Computed values

We ran RPBE//rev-vdW-DF2 on H2O(ads) → OH(ads) + H(ads) on Rh(211) at a Cl precoverage of 5.6 nm⁻² (1.07 nm² cell) (remark: not checked against measurements) and found that its reaction energy (each species adsorbed separately) is 0.54 eV.
When HCHO* dissociation to HCO* and H* on the Mo(110) surface with 2.3 preadsorbed EtCp ligands per nm² (1.75 nm² cell) is calculated with r2SCAN+rVV10//rev-vdW-DF2 (remark: not checked against measurements), the reaction energy (each species adsorbed separately) is -0.36 eV.
We ran optB88-vdW//rev-vdW-DF2 on AlH2I* → AlH2* + I* on the Al-terminated Ni2Al3(10-11) surface (remark: this method puts whole depositions too far uphill) and found that its reaction energy (each species adsorbed separately) is -0.14 eV.
When splitting of an adsorbed CF species into atomic C and atomic F, both adsorbed on Ir(100) is calculated with RPBE//rev-vdW-DF2 (remark: not checked against measurements), the reaction energy (each species adsorbed separately) is 0.10 eV.
We ran rev-vdW-DF2//r2SCAN+rVV10 on the reaction SiH2Cl* → SiH2* + Cl* (decomposition of an adsorbed fragment; the group's Cl moves to a surface Si atom that is three or more bonds from its site, and its Si atom bonds to a surface Si atom that is two bonds from its site) at the two atoms of one dimer (Si-SiH2Cl and Si-Cl) on Si(001)-(2×1) with no spectator adsorbates around the reaction site (2.36 nm² cell) (remark: not checked against measurements; a state with two lone dangling bonds may have a lower, spin-polarized form; the reference surface relaxed to a lower form) and found that its reaction energy is -0.29 eV.